First-principles data

Q: What does r2SCAN ΔSCF give for a Ga atom (with a share of the trapped electrons; neighbours O at 1.87, 1.90 and 1.92 Å; nearest metal Zn at 2.51 Å; 1.81 Å from the defect) at an O vacancy (charge 0; the missing O was bonded to 1 In, 1 Ga and 1 Zn; nearest metals Zn at 1.6 Å, Ga at 1.8 Å, In at 2.5 Å, Zn at 2.6 Å and In at 3.1 Å) in amorphous InGaZnO4 of low density (5.24 g/cm³) (remark: not checked against measurements; a learned potential made the glass)?
A: The E_B(Ga 2p) − ⟨E_B(Ga 2p, defect-free film)⟩ is -0.53 eV.